Simulation summary

Crystal; Case; Functional; Remark; log10 of the equilibrium fractional coverage by the intact molecule at 400 °C, ignoring reactions
amorphous SiO2 with 4.1 OH per 100 Å² of surface; "MoCl5 adsorbed on a full inhibitor layer of methanesulfonic acid (bound by MeSO3H + OH* → CH3SO3* + H2O; 3.4 per nm²), in-plane cell area 1.45 nm², pressure of the gas 10 Pa"; transition-state theory on HSE06-D3(BJ)//r2SCAN+rVV10; "not checked against measurements; one patch of a glass that a learned potential made; the slab has a lower form; with estimated vibrations"; -7.9